Computed values

crystal, system, functional, remark, ground-state q_Bader(F) [e], "final-state partial charge on F from Bader analysis, including the charge of the core hole [e]"
"fluorinated monoclinic HfO2(-111), with 18.3 F per nm²", "surface F atom (bonded to Hf; 0.5 Å below the adsorbate-free surface's top heavy atom) beside intact adsorbed MoF6, coverage 0.76 per nm²", r2SCAN on r2SCAN+rVV10 geometries, "the surface is metastable, as it has a lower form; a bond of the surface opens", -0.68, 0.04